DFT results

According to DFT (PBE), PtTi$_{3}$GeSi$_{3}$ (space group No. 6) has a density of states at the Fermi level of 0.689 states/eV per atom.